trigonal Mg9Se8I2 (P-3m1) by r2SCAN+rVV10 -> calculated electronic band gap of an unsupported layer 3.12 eV